crystal, symmetry, system, theory, remark, isotropic component of the ⁹¹Zr hyperfine tensor [MHz]
monoclinic ZrO2, P2_1/c, "Cr substitutional on Zr, charge -1, spin 3/2, about C1 symmetry, nucleus: Zr with 7 O at 2.05 to 2.31 Å, 3.3 Å from the atom with the most spin", r2SCAN on HSE06 geometries, hardly checked against measurements for such a metal; the isotropic part is numerically unsure by about 3 MHz; the isotropic part lacks core polarization; in a test radical the isotropic part was over 25% off the all-electron value, -2.37